Simulation summary

## tellurium-I, point defect F_Te
hybrid DFT (HSE06) results
no-phonon line energy for electron trapping by the defect in charge state 0: 0.33 eV
classical activation energy for non-radiative electron capture by a centre of charge 0: 0.01 eV